DFT results

optB88-vdW//rev-vdW-DF2 gives O2 adsorbed on Ir(111) precovered with 2.9 CH2CHCH2 per nm² (1.03 nm² cell) (remark: the same calculation in rev-vdW-DF2 missed its lab check on clean surfaces) an adsorption energy ΔE<sub>ads</sub> (exothermic negative) of -1.85 eV and an adsorption energy penalty vs. the clean surface (positive = weaker binding) of -0.25 eV. B3LYP-D4/C-PCM predicts that the transition state in the aqueous cleavage of the As-O bond of As(OH)2-OAs(OH)2 (a cluster model of the native oxide of a III-V compound of As) by H2O2 (keeping its O-O bond) (3 further explicit waters, etchant at 1 mol/L, direct path with no adduct; at this point: As-O forms, As-O breaks and H transfer) has a distance between the central As and the leaving O of 2.793 Å, an imaginary-mode frequency ν<sub>i</sub> (magnitude) of 561 cm-1, a forming As–O bond distance of 2.135 Å and an attack angle relative to the bond to the leaving group of 174 °. r2SCAN+rVV10 gives Ta(NtBu)(NEt2)3 adsorbed on amorphous Si3N4 with 4.3 NH2 and 4.3 NH per nm² (coverage 0.43 per nm², intact) (remark: one small patch, and a learned potential made the glass; the surface is metastable, as it has a lower form) a shortest non-bonded adsorbate Ta to surface H distance of 3.12 Å and a largest Δr(Ta–N) upon adsorption of 0.015 Å. transition-state theory on optB88-vdW//r2SCAN+rVV10 gives the reaction O-[C8H11O2Si]* + MoCl5 → O-MoCl4* + [C8H11O2Si]Cl at a full inhibitor layer of trimethoxy(phenyl)silane (bound by SiPh(OMe)3 + H* → SiC8H11O2* + CH4O; 2.1 per nm²) on amorphous SiO2 with 4.1 OH per nm² (1.45 nm² cell, gas at 10 Pa) (remark: not checked against measurements; an unconfirmed saddle; one patch of a glass that a learned potential made; the slab has a lower form; with estimated vibrations) a lg(r<sub>net</sub> / s⁻¹) per site, competing pathways excluded, T = 250 °C of -14.5, a lg(r<sub>net</sub> / s⁻¹) per site, competing pathways excluded, T = 400 °C of -11.5 and a lg(r<sub>net</sub> / s⁻¹) per site, competing pathways excluded, T = 550 °C of -9.6. transition-state theory on ωB97M-V//r2SCAN+rVV10 predicts that (cyclopentadienyl)tris(dimethylamido)hafnium adsorbed on a full inhibitor layer of (dimethylamino)trimethylsilane (bound by SiMe3(NMe2) + H* → SiC3H9* + C2H7N; 2.5 per nm²), less one molecule per cell, on amorphous HfO<sub>2</sub> with 6.7 OH/nm² (1.19 nm² cell) (remark: not checked against measurements; one patch of a glass that a learned potential made; with estimated vibrations) has an Arrhenius parameter E<sub>a</sub> of molecular desorption at 250 °C of 1.17 eV, a log10 of the rate constant for non-dissociative desorption in s⁻¹ at 150 °C of 5.1, a log10 of the rate constant for non-dissociative desorption in s⁻¹ at 250 °C of 7.8 and a log10 of the rate constant for non-dissociative desorption in s⁻¹ at 350 °C of 9.6. PBEsol predicts that wurtzite-structure AlN containing 2.08 at.% lithium and 4.17 at.% titanium relative to total cations (stress-free, one quasi-random Al45Ti2LiN48 cell) (remark: the same calculation in r2SCAN+rVV10 missed its lab check) has an in-plane optical dielectric constant (perpendicular to c) of 4.76 and a high-frequency dielectric constant parallel to the c axis of 5.05. RPBE on r2SCAN+rVV10 geometries predicts that Cr/1T-TiS<sub>2</sub> monolayer with one upper-face S monovacancy (one Cr atom, no substrate) (remark: the same calculation in r2SCAN+rVV10 missed its lab check; a site away from the opening is lower) has an E<sub>b</sub> at the lowest-energy site, relative to the free atom (positive = bound) of 2.56 eV and an energy relative to an adatom on the pristine sheet at its deepest site of 0.33 eV. r2SCAN+rVV10 predicts that the reaction HfCl4 → HfCl3* + Cl* at a full inhibitor layer of 1,2,4-triazole (bound by triazole → C2H3N3*; 3.8 per nm²), less one molecule per cell, on clean (0001) facet of Ru (1.57 nm² cell) (remark: an unconfirmed saddle; the inhibitors move aside, over an unknown barrier) has a transition-state Hf–Cl distance (reacting atoms) of 3.05 Å, a transition-state Hf–Ru distance (reacting atoms) of 2.60 Å and a transition-state Cl–Ru distance (reacting atoms) of 3.40 Å. PBEsol predicts that W [Im-3m] (in biaxial tension in (111), equal strains in the plane, free along its normal) (remark: not checked against measurements; in r2SCAN an instability sets in before the peak) has an ideal biaxial strength (first maximum of the true stress) of 52.3 GPa and an engineering strain at the ideal biaxial strength of 20 %. optB88-vdW//r2SCAN+rVV10 gives the reaction Mo(CO)6 → Mo(CO)5* + CO at a full inhibitor layer of butylamine (bound by BuNH2 + OH* → C4H10N* + H2O; 3.6 per nm²), less one molecule per cell, on amorphous Al2O3 with 7.2 OH per nm² (1.11 nm² cell) (remark: not checked against measurements; one patch of a glass that a learned potential made; the separated products may be too high; the slab has a lower form) a net reaction energy with reactants and products at infinite separation of 0.63 eV. HSE06 gives C substituting for Se in GeAsSe [Pnna] (remark: this charge state isn't settled) a nearest-neighbour distance d<sub>NN</sub> of C (neighbour: Ge), charge +1 of 1.93 Å, an off-center distance of the C dopant, charge state +1 of 1.41 Å, a nearest-neighbour distance d<sub>NN</sub> of C (neighbour: Ge), charge 0 of 1.94 Å, an off-center distance of the C dopant, charge state 0 of 1.26 Å, a nearest-neighbour distance d<sub>NN</sub> of C (neighbour: As), charge -1 of 1.95 Å and an off-center distance of the C dopant, charge state -1 of 1.21 Å. RPBE//rev-vdW-DF2 predicts that the elementary step CH<sub>3</sub>F* + * → CH<sub>3</sub>* + F* on Mo(321) has a forward activation barrier from the adsorbed reactant of 0.52 eV and a transition-state energy referenced to the vapour-phase reactant of 0.45 eV. r2SCAN-D4//ωB97X-D3(BJ) predicts that the gas-phase dissociative ionization e⁻ + AlMe(CF3) → Al(CF3) + CH3⁺ + 2 e⁻ (remark: not checked against measurements) has a thermochemical threshold at 0 K of 12.15 eV. HSE06 + Boltzmann transport with a constant mean free path predicts that gamma''-NbNi3 [I4/mmm] (r2SCAN structure) (remark: the same calculation in r2SCAN missed its lab check) has an ordinary R<sub>H</sub> (B ∥ a, B → 0, 295 K) of 1.16 ×10⁻¹⁰ m³/C, a low-field ordinary Hall coefficient R<sub>H</sub> at 295 K for B ∥ c of 0.589 ×10⁻¹⁰ m³/C and an ordinary ⟨R<sub>H</sub>⟩ (295 K, B → 0, orientation average) of 0.970 ×10⁻¹⁰ m³/C. r2SCAN predicts that an H atom (neighbours Zn at 1.78 Å (which has 3 O); nearest O at 2.42 and 2.65 Å; H at 2.17 Å) with the most spin in its sphere at an O vacancy holding two H (charge +1; as two H on metals; the missing O was bonded to 1 In and 3 Zn; nearest metals Zn at 1.8 Å, In at 2.0 Å, Zn at 2.1 Å, Zn at 3.0 Å and Zn at 3.1 Å) in amorphous InGaZnO4 of low density (4.75 g/cm³) (remark: a learned potential made the glass; the structure isn't a minimum in HSE06; this form is never the stable one in HSE06) has a local s spin magnetization inside the PAW sphere of 0.275 electrons. HSE06 predicts that an O vacancy near the interface of SiO2 on the polar faces of 4H-SiC (0.9 Å into the amorphous SiO2 from interface 1, the Si face, (0001), of 4H-SiC against SiO2, at a site bonded to 2 Si) (remark: one site in one model; this method missed its lab check) has a (+2/0) charge transition level above the VBM of 4H-SiC of 0.35 eV, a (+2/0) level below E<sub>C</sub> of 4H-SiC of 2.79 eV, a (+2/0) charge transition level above the VBM of amorphous SiO<sub>2</sub> of 2.57 eV and a depth of the (+2/0) defect level below the conduction band edge of amorphous SiO<sub>2</sub> of 4.90 eV.